## reaction Ru(CH2CHCH2)2(cod)(g) + 14 HCOOH(g) → Ru(s) + 28 CO(g) + 25 H2(g), cod: 1,5-cyclooctadiene
rev-vdW-DF2 results
remark: this method missed its lab check, putting depositions too far uphill
electronic reaction energy: 34.90 eV
reaction free energy with each gas at 1 bar (200 °C): 3.07 eV
reaction free energy with each gas at 1 bar (300 °C): -2.23 eV
reaction free energy with each gas at 1 bar (400 °C): -7.57 eV